First-principles data

Task: estimate the LAK ΔSCF on r²SCAN geometries result for an O atom (neighbours In at 2.11 Å (which has 6 O), In at 2.12 Å (5 O), In at 2.25 Å (5 O), In at 2.26 Å (6 O)) in indium gallium oxide (amorphous, 3 In per 1 Ga) (defect-free, quenched sample 1) (remark: not checked against measurements; a learned potential made the glass).
Answer: O 1s XPS binding energy shift vs. the mean over O atoms in the defect-free film 0.18 eV

Task: estimate the PBEsol ΔSCF on r²SCAN geometries result for Ir at the Ga position (IrGa) in GaInO4Zn (space group P2/m, no. 10) (Ga and Zn ordered in rows, charge +2, atom: O with 1 Ir at 1.84 Å, 2 Zn at 2.08 to 2.09 Å and 1 Ga at 2.39 Å, 1.8 Å from the defect) (remark: such values missed their lab check; less sure, as charge may have moved towards the hole).
Answer: O 1s core-level shift relative to the same site in the perfect crystal 1.74 eV and O 1s core-level binding energy shift relative to the average over O sites in the perfect crystal 1.84 eV